Calculated properties

| Crystal | Symmetry | System | Theory | Remark | Result |
|---|---|---|---|---|---|
| EuCo$_2$P$_2$ | I4/mmm | - | HSE06 | - | density of states within about 0.2 eV of the Fermi level 0.289 states/eV per atom; spin polarisation near the Fermi level 20.21 %; largest spin moment on one atom 6.822 μB |
| Hf$_2$GaSb$_3$ | P-4m2 | at 4.5 GPa | TPSS | - | density of states within about 0.2 eV of the Fermi level 0.351 states/eV per atom |
| Y2HfN | Immm | - | PBEsol | - | density of states within about 0.2 eV of the Fermi level 0.839 states/eV per atom; mean Fermi velocity 2.790 10⁵ m/s; shear modulus (Hill average) 46.76 GPa; Young's modulus (Hill average) 118.7 GPa; Poisson's ratio (Hill average) 0.269; longitudinal speed of sound in a polycrystal 4.525 km/s |
| Sr$_2$Ir$_2$AlSi | P4mm | - | HSE06 | - | density of states within about 0.2 eV of the Fermi level 0.438 states/eV per atom; shear modulus (Hill average) 39.60 GPa; Young's modulus (Hill average) 91.82 GPa; elastic constant C11 176.7 GPa; elastic constant C12 45.91 GPa; elastic constant C13 20.44 GPa |
| YTa$_2$Si$_2$C | P4/mmm | on the lattice of YMo2Si2C | r2SCAN | - | density of states within about 0.2 eV of the Fermi level 0.389 states/eV per atom; Drude plasma energy (mean over directions) 3.530 eV; Drude plasma energy (in the basal plane) 3.775 eV; Drude plasma energy (along c) 2.983 eV; resistivity times mean free path, ρλ (mean over directions) 18.69 10⁻¹⁶ Ω m²; resistivity times mean free path, ρλ (in the basal plane) 16.25 10⁻¹⁶ Ω m² |
| Ag$_2$CuMg | Pmm2 | - | HSE06 | - | density of states within about 0.2 eV of the Fermi level 0.227 states/eV per atom; mean Fermi velocity 12.35 10⁵ m/s; shear modulus (Hill average) 25.18 GPa; Young's modulus (Hill average) 68.33 GPa; Poisson's ratio (Hill average) 0.357; longitudinal speed of sound in a polycrystal 3.859 km/s |
| CaAl$_2$La | Fm-3m | - | MN12-L | - | density of states within about 0.2 eV of the Fermi level 0.680 states/eV per atom; mean Fermi velocity 4.715 10⁵ m/s |
| OsTlOCl$_4$ | C2/m | - | HISS | - | density of states within about 0.2 eV of the Fermi level 0.272 states/eV per atom |
| Mo$_2$PtNi | Pmm2 | - | PBEsol | - | density of states within about 0.2 eV of the Fermi level 0.808 states/eV per atom; mean Fermi velocity 3.332 10⁵ m/s; shear modulus (Hill average) 126.8 GPa; Young's modulus (Hill average) 331.2 GPa; Drude plasma energy (mean over directions) 4.984 eV; resistivity times mean free path, ρλ (mean over directions) 8.894 10⁻¹⁶ Ω m² |
| beta1-Cu$_3$Al | - | +2% biaxial strain in the (111) plane | r2SCAN | - | density of states within about 0.2 eV of the Fermi level 0.261 states/eV per atom; mean Fermi velocity 12.08 10⁵ m/s; energy relative to the unstrained cell 10.17 meV/atom; mean in-plane stress, positive in tension 6.567 GPa |
| LaNb$_2$Ru$_3$ | P4/mmm | +2.4% biaxial strain in the (100) plane | vdW-DF3-opt2 | - | density of states within about 0.2 eV of the Fermi level 0.714 states/eV per atom |
| V$_5$Au | Cmmm | - | HSE06 | - | density of states within about 0.2 eV of the Fermi level 0.547 states/eV per atom |
| BaMgAl3 | I-4m2 | - | r2SCAN | - | density of states within about 0.2 eV of the Fermi level 0.344 states/eV per atom; Drude plasma energy (mean over directions) 3.847 eV; Drude plasma energy (in the basal plane) 4.269 eV; Drude plasma energy (along c) 2.819 eV; resistivity times mean free path, ρλ (mean over directions) 22.65 10⁻¹⁶ Ω m²; resistivity times mean free path, ρλ (in the basal plane) 19.58 10⁻¹⁶ Ω m² |
| Ba$_2$Sn | I4/mmm | - | r2SCAN | doubtful: it relaxed to a cell whose proportions differ from the given one's by over 8% | density of states within about 0.2 eV of the Fermi level 0.878 states/eV per atom; mean Fermi velocity 4.558 10⁵ m/s |
| Y$_3$AgZn$_2$ | P-3m1 | - | HSE12s | - | density of states within about 0.2 eV of the Fermi level 0.694 states/eV per atom |
| BaZn3Al | I4mm | - | HSE06 | - | density of states within about 0.2 eV of the Fermi level 0.481 states/eV per atom; shear modulus (Hill average) 21.15 GPa; Young's modulus (Hill average) 54.69 GPa; elastic constant C11 88.89 GPa; elastic constant C12 6.18 GPa; elastic constant C13 37.84 GPa |
| Ca2Co3Au | R-3m | - | r2SCAN+rVV10 | - | density of states within about 0.2 eV of the Fermi level 0.611 states/eV per atom; spin polarisation near the Fermi level -60.19 %; largest spin moment on one atom 1.670 μB |
| ZrSnTe$_4$ | P3m1 | - | LDA | - | density of states within about 0.2 eV of the Fermi level 0.418 states/eV per atom |
| SrAgGe$_3$ | I4mm | - | optB88-vdW | - | density of states within about 0.2 eV of the Fermi level 0.285 states/eV per atom |
| infinite-layer SrCuO$_2$ | P4/mmm | - | PBEsol+D4 | - | density of states within about 0.2 eV of the Fermi level 0.176 states/eV per atom; mean Fermi velocity 6.785 10⁵ m/s |
| SrRh$_2$Sn$_2$ | I4/mmm | on the lattice of SrAg2Sn2 | PBEsol | - | density of states within about 0.2 eV of the Fermi level 0.733 states/eV per atom; Drude plasma energy (mean over directions) 3.585 eV; Drude plasma energy (in the basal plane) 3.463 eV; Drude plasma energy (along c) 3.818 eV; resistivity times mean free path, ρλ (mean over directions) 16.32 10⁻¹⁶ Ω m²; resistivity times mean free path, ρλ (in the basal plane) 14.66 10⁻¹⁶ Ω m² |
| Ca$_4$Mg | I4/m | - | PBEsol | - | density of states within about 0.2 eV of the Fermi level 1.202 states/eV per atom; shear modulus (Hill average) 7.52 GPa; Young's modulus (Hill average) 20.10 GPa; elastic constant C11 31.29 GPa; elastic constant C12 12.87 GPa; elastic constant C13 16.30 GPa |
| InSbNAs | R3m | - | TASK | - | density of states within about 0.2 eV of the Fermi level 0.332 states/eV per atom |
| Ta$_2$CrIr | P4/mmm | - | LAK | - | density of states within about 0.2 eV of the Fermi level 0.616 states/eV per atom; mean Fermi velocity 4.194 10⁵ m/s |
| MgNiCuZn | F-43m | at 2.5 GPa | LDA | - | density of states within about 0.2 eV of the Fermi level 0.386 states/eV per atom; mean Fermi velocity 8.309 10⁵ m/s |
| TaHf$_2$MoCo$_2$ | Fmm2 | - | r2SCAN | - | density of states within about 0.2 eV of the Fermi level 0.853 states/eV per atom; Drude plasma energy (mean over directions) 2.632 eV; resistivity times mean free path, ρλ (mean over directions) 17.66 10⁻¹⁶ Ω m² |
| Zn2Pt5Cu | I4/mmm | on the lattice of Mg2Pt5Cu | LDA (VWN) | doubtful | density of states within about 0.2 eV of the Fermi level 0.614 states/eV per atom |
| HfZr$_2$TiN$_2$ | Amm2 | - | HSE06 | - | density of states within about 0.2 eV of the Fermi level 0.381 states/eV per atom |
| In2TeSe | P4mm | - | optB88-vdW | - | density of states within about 0.2 eV of the Fermi level 0.466 states/eV per atom; mean Fermi velocity 8.006 10⁵ m/s; shear modulus (Hill average) 13.39 GPa; Young's modulus (Hill average) 35.65 GPa; elastic constant C11 73.01 GPa; elastic constant C12 37.05 GPa |
| Ge3C | P3m1 | -0.8% biaxial strain in the (10-10) plane | HSE06 | - | density of states within about 0.2 eV of the Fermi level 0.104 states/eV per atom |
| MoRu2Si | P4/mmm | - | PBEsol | - | density of states within about 0.2 eV of the Fermi level 0.597 states/eV per atom; mean Fermi velocity 5.196 10⁵ m/s; shear modulus (Hill average) 148.7 GPa; Young's modulus (Hill average) 382.5 GPa; elastic constant C11 532.0 GPa; elastic constant C12 134.1 GPa |
| NiCu$_2$ | P-3m1 | +2.25% uniaxial strain along [11-20] | LDA | - | density of states within about 0.2 eV of the Fermi level 0.567 states/eV per atom; mean Fermi velocity 4.916 10⁵ m/s; energy relative to the unstrained cell 3.498 meV/atom; uniaxial stress, positive in tension 4.357 GPa |